Calculated properties

crystal, system, theory, remark, energy of the non-flat (heaped or upright) geometry referenced to the flat-lying geometry [eV]
molybdenum cluster (n = 2) on a bare monoclinic-phase WO3(001) substrate, unreacted adsorbed state, PBEsol, the same calculation in r2SCAN+rVV10 missed its lab check; may include a change of the surface itself; an atom lies within the surface, 0.72
a 3-atom Sn cluster on bare RuAl(110), unreacted with the surface, PBEsol, the same calculation in r2SCAN+rVV10 missed its lab check, 1.90